First-principles data

formula	case	method	Fermi velocity averaged over the Fermi surface [×10⁵ m/s]
antiperovskite Ti3InC	r2SCAN structure	GGA-PBEsol	2.57